{"compound": "In-Zn-O in the amorphous phase (In:Zn at. ratio 5:1)", "system": "In atom (bonded to 5 O at 2.06 to 2.18 Å), pristine structure from quench run 5", "method": "r2SCAN with semicore states", "remark": "such values missed their lab check, which had only other elements; a learned potential made the glass", "¹¹⁵In C_Q [MHz]": 340}